Simulation summary

We ran optB88-vdW on a neutral W vacancy in WP [I41md] (36-atom cell, W-rich) (remark: doubtful: it includes the strain energy of another functional's geometry) and found that its ΔE_f is -0.26 eV.